First-principles data

Within r2SCAN, Zr<sub>2</sub>Se [#58] (at 300 K) is found to have a median v<sub>g</sub> (heat carriers, lowest-κ direction) of 1.5 km s⁻¹ and a median lifetime of the phonons responsible for heat conduction along the hardest heat-flow direction of 12 ps.
Within r2SCAN, Ti3AlC4 [Pm-3m] is found to have a ħω_p of 4.7 eV, a r.m.s. band velocity at the Fermi level of 0.51 ×10⁶ m/s, a logarithmic average phonon frequency ω<sub>log</sub> of 41 meV, an Allen–Dynes root-mean-square phonon frequency ω<sub>2</sub> of 48 meV, a λ⟨(ħω)²⟩ of 980 meV² and a phonon energy ħω where cumulative λ(ω) reaches λ/2 of 37 meV.
Within r2SCAN + spin-orbit coupling, electron carriers in Y<sub>3</sub>In<sub>3</sub>ZrSe<sub>8</sub> [#166] (remark: The undoped crystal's own electrons and holes change the coefficient by 10 μV/K or more up to 10¹⁸ per cm³ at 300 K, up to 10¹⁹ at 600 K and up to 10²⁰ at 900 K, and the second set's often at heavier doping and lower temperature too. Those values, of which some even have their sign reversed, hang on the gap, and on giving electrons and holes the same relaxation time. r2SCAN usually makes a gap too narrow. HSE06 gives these bands a gap of 0.48 eV) is found to have a Seebeck coefficient α for a doping density of 1e+18/cm³ at 300 K of -398 μV/K, a Seebeck coefficient α for a doping density of 1e+19/cm³ at 300 K of -318 μV/K, a Seebeck coefficient α for a doping density of 1e+20/cm³ at 300 K of -133 μV/K and a Seebeck coefficient α for a doping density of 1e+21/cm³ at 300 K of -41 μV/K.
Electron carriers in SiOF<sub>2</sub> [#52] was studied in r2SCAN + spin-orbit coupling, where its max. power factor/τ (T = 300 K) equals 3.2 ×10¹⁰ W/(m K² s), its max. power factor/τ (T = 600 K) equals 9.8 ×10¹⁰ W/(m K² s) and its max. power factor/τ (T = 900 K) equals 17 ×10¹⁰ W/(m K² s).